First-principles data

Compound, Case, Functional, Shortest bond from adsorbate Si to surface Ir [Å]
SiH3Cl adsorbed on bare Ir(111), "coverage 0.98 per nm², reacted: split into SiCl (on Ir) and 3 × H (on Ir), 3 Si-H bonds opened", RPBE, 2.30